Calculated properties

We ran r2SCAN molecular dynamics on the recoil ejection of H from the surface of initially clean Cu(111) surface with H at a coverage of 9.1 × 10¹⁴ cm⁻² (hydrogen at the very top of the slab, attached through 3 H–Cu bonds, recoiling perpendicularly outward, 0 K, 0.66 nm² cell) (remark: not checked against measurements) and found that its outward kinetic energy of the emitted hydrogen atom far from the surface, estimated for a recoil of 2.72 eV is 0.07 eV and its outward kinetic energy of the emitted hydrogen atom far from the surface, estimated for a recoil of 3.992 eV is 1.35 eV.